Calculated properties

Task: estimate the DFT (r2SCAN) result for ordered Sn0.25Ge0.25Si0.5O2 (space group Pm) (-1.5% (100) biaxial strain).
Answer: longest Sn bond length in the first coordination shell 2.067 Å and strain along the (100) plane normal 1.567 %

Q: What does DFT (r2SCAN) give for HfZr3C3N (space group R3m) (+0.8% (0001) biaxial strain)?
A: The DOS within ~0.2 eV of EF is 0.153 states/eV per atom, the strain energy per atom is 2.602 meV atom⁻¹ and the average in-plane stress (tensile positive) is 4.239 GPa.

Q: What does PET-OMat-S (machine-learned potential) give for ordered Pd2Ge0.5Si0.5 (space group P-6m2)?
A: The C11 is 199.4 GPa, the C12 is 217.9 GPa, the C13 is 120.6 GPa, the C33 is 176.4 GPa and the C44 is 45.11 GPa.

Q: What does r2SCAN0 give for ScCdInO4 (space group R3m)?
A: The calculated smallest valence-to-conduction band gap at the same k-point is 3.706 eV.

Task: estimate the WC result for PdCoOS (space group R3m) (+2% biaxial strain in the (11-20) plane).
Answer: average Fermi velocity 2.487 10⁵ m/s, strain energy per atom 11.03 meV atom⁻¹ and average in-plane stress (tensile positive) 6.745 GPa

Q: What does DFT-PBEsol give for ordered Al0.25Ga0.75N (space group P3m1) (remark: without LO-TO splitting)?
A: The top zone-centre optical mode is 757 cm^-1.

Task: estimate the r2SCAN+D3(BJ) result for CdCl2 (space group R-3m) (+1.5% shear strain between [1-100] and [0001]).
Answer: strain energy per atom 0.135 meV atom⁻¹ and shear stress 0.111 GPa

Task: estimate the DFT-PBE result for CrMoN2 (space group Pmm2) (+2% (001) biaxial strain).
Answer: DOS within ~0.2 eV of EF 0.693 states/eV per atom, average Fermi velocity 3.310 10⁵ m/s, strain energy per atom 16.88 meV atom⁻¹ and average in-plane stress (tensile positive) 14.45 GPa